Formula & Symmetry & System & Theory & Magnetic moment on the Mn atom [Bohr magnetons] \\
\hline
Cu (copper) & Fm$\bar{3}$m, cubic & solute element Mn at the (111)-oriented free surface, top-layer Mn_Cu substitution midway between A steps, unreconstructed (557) vicinal with 12.4 Å wide terraces, 1 Mn per 7.6 Å of step & r2SCAN+rVV10 on rescaled PBEsol geometries & 4.1 \\